Calculated properties

the reaction MoOCl4* → MoCl4* + O* on Mo(110) precovered with 5.3 Cl per nm², 1.12 nm² cell
functional: harmonic transition-state theory on rev-vdW-DF2
remark: this method missed its lab check on clean surfaces' barriers; the saddle has no imaginary mode on a rigid slab; the layer rearranges into a higher form than its reference, and a lower one may exist; the barrier may be too low, as DFT didn't follow the whole path
log10 of the reaction probability per collision from the gas (300 °C, if the layer doesn't block it): 0.0